Calculated properties

At the transition-state theory on HSE06-D3(BJ)//r2SCAN+rVV10 level, the reaction PH2C(CH3)3(g) → PHC(CH3)3* + H* (dissociative adsorption; PHC(CH3)3 goes to the Ga atom and H to the As atom) at two bonded surface atoms (bare Ga and bare As) on bare GaAs(111)A-(2×2) (lateral cell area of 1.66 nm²) (remark: r2SCAN+rVV10 missed its lab check on barriers) shows a log₁₀ of the first-order rate constant for reaction from the adsorbed state, in s⁻¹, at 400 °C of 2.9, a log₁₀ of the first-order rate constant for reaction from the adsorbed state, in s⁻¹, at 550 °C of 4.8 and a log₁₀ of the first-order rate constant for reaction from the adsorbed state, in s⁻¹, at 700 °C of 6.0.
According to HSE06 ΔSCF on r2SCAN+rVV10 geometries, an O atom (in C6H16HfN2O; bonded to Hf; accepting 2 H bonds from O) of the adsorbed product of the step O-Hf(NEtMe)3* + O → O-HfO(NEtMe)2* + NEtMe (earlier: Hf(NEtMe)4 binds at O-H and loses NEtMe as HNEtMe) on α-cristobalite SiO2(101) with 4.9 single silanols per nm² (coverage 0.61 per nm²) (remark: not checked against measurements; the product may have lower forms) has an O 1s binding energy shift relative to O bonded to 2 H in gas-phase H₂O of -5.08 eV.
At the HSE level, In on C's site in Si2CN4 (Aea2) (remark: a charge may not be stable; not checked against measurements) shows a ZPL energy for electron capture by the 0 charge state of 4.17 eV, a lattice reorganization energy λ (e⁻ capture, initial q = 0) of 1.12 eV, a PL band maximum ħω_max for radiative capture of a CBM electron in charge state 0 of 3.05 eV and a PL band width W(300 K) for electron capture by the 0 state of 0.71 eV.
At the GGA-PBEsol level, hexagonal cobalt (P6₃/mmc) (under uniaxial tension along [21̄1̄3], all other stress components relaxed) shows a magnetic moment per 2-atom cell at 0% tensile strain of 3.14 Bohr magnetons, a magnetic moment per 2-atom cell at 1% tensile strain of 3.15 Bohr magnetons, a magnetic moment per 2-atom cell at 2.5% tensile strain of 3.17 Bohr magnetons, a magnetic moment per 2-atom cell at 5% tensile strain of 3.2 Bohr magnetons and a magnetic moment per 2-atom cell at 7.5% tensile strain of 3.22 Bohr magnetons.
According to PW6B95-D3(BJ)//ωB97X-D3(BJ), the gas-phase oxidative addition Rh(hfac)(CO) + SiH2Cl2 → RhH(SiHCl2)(hfac)(CO) (hfac: hexafluoroacetylacetonate) (remark: the same calculation in ωB97M-V missed its lab check on transition metals' reaction enthalpies) has an enthalpy change of the reaction at 298 K of -169.0 kJ/mol.
According to HSE, the scandium-fluorine pair (Sc_Hf–F_O) in HZO (Pc) (polar orthorhombic phase, Hf and Zr in alternate (001) planes, charge -1, spin 1/2, on the O site with 2 Hf and 1 Zr at a mean 2.11 Å, about C1 symmetry, nucleus: Zr with 6 O at 2.08 to 2.27 Å and 1 F at 2.34 Å, with the most spin) (remark: not checked against measurements; the sign means little, as η is near 1) has a ⁹¹Zr nuclear quadrupole coupling constant (NQCC) of -40.3 MHz and an asymmetry parameter of the electric-field-gradient (EFG) tensor of 0.96.
According to r²SCAN, an O atom (bonded to 4 Zn; 2.93 Å from the defect) at an O vacancy (charge 0; the missing O was bonded to 4 Zn; nearest metals Zn at 1.3 Å, Zn at 1.7 Å, Zn at 1.8 Å, Zn at 2.9 Å and Zn at 3.5 Å) in gallium zinc oxide (amorphous, 1 Ga per 5 Zn) (remark: not checked against measurements; a learned potential made the glass; with the core hole its sign may differ) has an O 1s binding energy shift in the initial-state approximation, relative to the O mean in the pristine film of -0.24 eV and an O 1s binding energy shift without final-state effects, relative to the same atom in the absence of the defect of -0.07 eV.
At the B3LYP-D4/C-PCM with no outer waters level, aqueous-phase [Ce(C₂H₅O₇P₂)(H₂O)₆] (dodecahedral, doublet, ligand bound by 2 phosphoryl O, protonated at alcohol O and phosphoryl O; ligand, in any protonation state: 1-hydroxyethane-1,1-diphosphonate) shows a length of the O–H bond to the most positive H atom of 0.970 angstrom, a zero-point energy (ZPE) of 629.6 kJ/mol and a coordination number of Ce of 8.
At the harmonic transition-state theory on optB88-vdW//rev-vdW-DF2 level, H₂O₂* → 2 OH* on Mo(110) (remark: the same calculation in rev-vdW-DF2 missed its lab check on barriers; no saddle, as the path falls straight to the products; a reactant or product has no intact minimum) shows a common logarithm of the rate constant of the back reaction in s⁻¹ per site, at 300 °C and unit coverages of -32.3.
According to GGA-PBEsol, randomly distributed substitutional Al on Si sites in orthorhombic titanium disilicide (Fddd) (2.9 defects per 100 lattice sites, i.e. 4% of the Si sublattice) has an electronic density of states at the Fermi energy, N(EF) of 0.41 states/(eV atom).
At the r²SCAN level, an O atom (bonded to 4 Zn; 2.61 Å from the defect) at an O vacancy holding one H (charge +1; as H on metal; the missing O was bonded to 4 Zn; nearest metals Zn at 1.9 Å, Zn at 2.0 Å, Zn at 2.2 Å, Zn at 2.3 Å and Zn at 2.7 Å) in indium zinc oxide (amorphous, 1 In per 5 Zn) (remark: such values missed their lab check; a learned potential made the glass) shows a NQCC C_Q for ¹⁷O of -3.17 MHz and an EFG tensor asymmetry of 0.73.
At the LC-ωPBE-D3(BJ)/SMD//B3LYP-D4 level, H₃PO₄-induced Ti–O bond scission in Ti(OSiH₃)₂(OH)-OSiH₃ (a cluster representing titanium silicate) in water (3 extra explicit H2O, [etchant] = 1 M, incoming ligand coordinates to the metal first) (remark: this method missed its lab check; in ωB97M-V/SMD it lies below a neighboring minimum, so is no barrier from that side; includes the metal's uptake of water; the metal may hold too few waters; forms with a further bridge, which can be much lower, were left out) shows a ΔG of TS2 vs. separated reactants (H transfer, 25 °C) of -8.9 kJ/mol.
According to r2SCAN on HSE06 geometries, C on O's site next to Zn on Ga's site in beta-Ga2O3 (C2/m) (charge 0, spin 1/2, on the Ga site with 4 O at a mean 1.84 Å and the O site with 3 Ga at a mean 1.87 Å, about C1 symmetry, nucleus: C with 1 O at 1.46 Å, 2 Ga at 1.99 to 2.00 Å and 1 Zn at 2.15 Å, part of the defect and with the most spin) has a local spin population from Voronoi analysis of 0.637 electrons.
According to PBE0-D3(BJ)//ωB97X-D3(BJ), the reactant complex of the gas-phase protolysis Al(C2H5)(OH)2 + H2O → Al(OH)3 + C2H6 (singlet) (remark: not checked against measurements) has an enthalpy relative to the separated reactants at 298 K of -77.6 kJ/mol.
According to ωB97M-V//ωB97X-D3(BJ), the bimolecular gas-phase exchange ScBr₃ + Ga(CH₃)₃ → Sc(CH₃)Br₂ + Ga(CH₃)₂Br (remark: not checked against measurements) has an enthalpy change of the reaction at 298 K of 53.0 kJ/mol, a Gibbs free energy of reaction at 100 °C and 1 bar of 43.6 kJ/mol, a Gibbs free energy of reaction at 200 °C and 1 bar of 40.7 kJ/mol, a Gibbs free energy of reaction at 300 °C and 1 bar of 37.8 kJ/mol and a Gibbs free energy of reaction at 400 °C and 1 bar of 34.8 kJ/mol.
According to PBEsol on r2SCAN geometries, an interstitial Sb in PSG, P/Si = 0.125 (energetically preferred site of each cell, arithmetic mean over cells) (remark: not checked against measurements; the glass is a bond-switching model; this method may prefer other sites) has an E(+1/0) - E_VBM of 2.72 eV and an E(0/-1) - E_VBM of 3.46 eV.
At the optB88-vdW//rev-vdW-DF2 level, the reaction Ir(cod)(Cp)* → Ir(cod)* + (Cp)* on Ir(111) precovered with 5.6 CO per nm² (1.61 nm² cell, cod: 1,5-cyclooctadiene) (remark: the same calculation in rev-vdW-DF2 missed its lab check on clean surfaces' barriers; the path may rise further; only an estimate, as no saddle converged) shows an activation energy from the adsorbed reactant of 0.61 eV.
At the HISS level, a Si dangling bond (backed by three Si, a model of the Pb1 centre) with As in place of the Si near the interface of Si₄O₅N₂ on (001) silicon (d_int = 1.1 Å (in Si, from interface #2)) (remark: one site in one model; one charge is only metastable; the same calculation in HSE06 missed its lab check) shows a trap energy ET − EV for the +2/+1 transition, referenced to the Si valence band of -0.27 eV, a trap energy ET − EV for the +2/0 transition, referenced to the Si valence band of -0.46 eV and a trap energy ET − EV for the +1/0 transition, referenced to the Si valence band of -0.65 eV.
According to transition-state theory with Eckart tunneling on PW6B95-D3(BJ)//ωB97X-D3(BJ), the gas-phase ligand exchange Mo(CH2CHCH2)Cp(CO)2 + AlI3 → MoCpI(CO)2 + Al(CH2CHCH2)I2 (remark: not checked against measurements) has a log₁₀ of the rate coefficient in cm³ molecule⁻¹ s⁻¹ at 100 °C in the high-pressure limit of -24.4, a log₁₀ of the rate coefficient in cm³ molecule⁻¹ s⁻¹ at 200 °C in the high-pressure limit of -20.9, a log₁₀ of the rate coefficient in cm³ molecule⁻¹ s⁻¹ at 300 °C in the high-pressure limit of -19.5 and a log₁₀ of the rate coefficient in cm³ molecule⁻¹ s⁻¹ at 400 °C in the high-pressure limit of -18.9.
According to HISS, a Ga dangling bond (backed by three N) with added NH2 near the interface of Si3N4 on the polar faces of Al0.25Ga0.75N (0.6 Å into the Al0.25Ga0.75N from interface 1, the metal face, (0001), of Al0.25Ga0.75N against Si3N4) (remark: one site in one model; a metastable level in HSE06; a lower structure may be missing; the passivant also bonds to other atoms; the carrier is trapped on other atoms nearby; its depth differs with its charge; the same calculation in HSE06 missed its lab check) has a defect transition level (+2/+1) above EV of Al₀.₂₅Ga₀.₇₅N of 1.35 eV and a defect transition level (+2/0) above EV of Al₀.₂₅Ga₀.₇₅N of 1.09 eV.
At the one-shot HSE06 on r2SCAN+rVV10 orbitals and geometries level, a vacuum-separated ZrO₂ (010) slab containing 6 cation planes and constructed from the nonpolar orthorhombic structure (space group Pbcn) (indexed in a 5.0 × 5.6 × 5.2 Å basis, double-sided H₂O adsorption, 2 per side per 26 Å² cell) (remark: not checked against measurements; the Pbcn crystal isn't quite a minimum; it may have no barrier to the lower form; sensitive to the arrangement of H; only metastable; the k-mesh can miss a band edge) shows an electron affinity measured from the bulk EC to the mean of the two surface vacuum levels of 0.69 eV.
According to TASK on r2SCAN geometries, rutile GeO2 (P42/mnm) with H on 1.04% of the O sites (7.5×10²⁰ cm⁻³) (periodic array of neutral dopants, at the undoped r2SCAN lattice, no spin-orbit coupling) (remark: the same calculation in HSE06 missed its lab check; the mass is rough, as the band is strongly mixed) has a m*_opt (electrons) of 0.712 m0 and an intraband plasma frequency of 1.20 eV.
At the ωB97M-V/C-PCM//B3LYP-D4 level, HBr-induced splitting of AlCl₂(H₂O)-AsH₂ (AlAs model cluster) at its Al–As bond under aqueous conditions (3 additional explicit water molecules, 1 M preassociated etchant, direct pathway without adduct formation) (remark: this method missed its lab check; the change with temperature is unreliable; another path, with a much lower barrier, may be taken instead; the metal has fewer neighbors than in many solids, so may react far more easily than its film; the metal may hold too few waters; ωB97M-V's barriers on metals are below measured ones) shows a log10(k_Eyring/s⁻¹) per bond at 80 °C with 1 mol/L pre-associated etchant of 6.7.
According to r2SCAN+rVV10, an anatase TiO₂ supercell of 16 formula units with 1 Bi substituting for Ti and 1 F for O (lowest-energy configuration found, zero stress, space group P1) (remark: not checked against measurements) has an average length of the bonds to titanium of 1.942 angstrom, an effective coordination number of Ti of 5.8, an average length of the bonds to bismuth of 2.261 angstrom and an effective coordination number of Bi of 5.8.